Calculated properties

Within rev-vdW-DF2, ordered W0.5Mo0.5Te2 in C2/m (remark: doubtful) is found to have a mean electron mass of 0.47 electron masses.